HSE06 predicts that the As-Se pair (As(Si)–Se(Si)) in diamond cubic Si (Fd-3m) (charge 0, spin 1/2, about C3v symmetry, nucleus: Si with 4 Si at 2.35 to 2.36 Å, 3.86 Å from the atom with the most spin, mean of 3 alike) (remark: probably depends on the cell's size; the isotropic part lacks core polarization) has an eigenvalue of A(²⁹Si) closest to zero of -15.4 MHz, a ²⁹Si A-tensor principal component of second-largest magnitude of -15.6 MHz and a ²⁹Si HF tensor principal value Aii (largest in magnitude) of -17.8 MHz.

HSE06 gives Nb on Si's site in 4H-SiC (P63mc) (4H polytype, charge 0, spin 1/2, on the quasi-cubic site of Si, about C1 symmetry, nucleus: Si with 4 C at 1.86 to 1.89 Å, 3.21 Å from the atom with the most spin) (remark: not fully relaxed; the isotropic part lacks core polarization) an eigenvalue of A(²⁹Si) closest to zero of -50.1 MHz, a ²⁹Si A-tensor principal component of second-largest magnitude of -50.4 MHz and a ²⁹Si HF tensor principal value Aii (largest in magnitude) of -57.4 MHz.